According to r2SCAN, ZnCuPt2 in Fm-3m has a lattice constant a of 6.028 Å, a density of 15.74 g/cm³ and a mean distance to the nearest neighbour of 2.610 Å.
At the PBEsol level, SrScAl2 in Amm2 shows a Poisson's ratio (Hill average) of 0.216, a longitudinal speed of sound in a polycrystal of 5.106 km/s, a transverse speed of sound in a polycrystal of 3.075 km/s and an elastic Debye temperature of 347.9 K.